Crystal; Space group; Method; max. principal RI (λ = 1550 nm)
ordered Hg0.25Cd0.75Te; I-42m, No. 121; r2SCAN with the gap of HSE06, with independent particles; 2.95
CuPt-ordered GaAlAs2; R3m; r2SCAN with the gap of HSE06, with independent particles; 3.08
ordered Hg0.5Zn0.5Se0.5S0.5; R3m, No. 160; r2SCAN+rVV10 with the gap of HSE06, with independent particles; 2.78
HgAg2SiSe3S; Pmn21, No. 31; r2SCAN+rVV10 with the gap of HSE06, with independent particles; 2.75
Cu2InAlSeS3; P1; r2SCAN with the gap of HSE06, with independent particles; 2.60
ordered AgIn0.5Ga0.5Se2; I-4, No. 82; r2SCAN with the gap of HSE06, with independent particles; 2.75
ZnAg2SiS4; Pc, No. 7; r2SCAN with the gap of HSE06, with independent particles; 2.40
Au8GeS6; Pna21, No. 33; r2SCAN with the gap of HSE06, with independent particles; 2.93
SiC4N4H10; P21, No. 4; r2SCAN with the gap of HSE06, with independent particles; 1.59
Ga3SiCN3; Pm, No. 6; r2SCAN with the gap of HSE06, with independent particles; 2.37
chalcopyrite ZnSiAs2; I-42d, No. 122; r2SCAN+rVV10 with the gap of HSE06, with independent particles; 3.29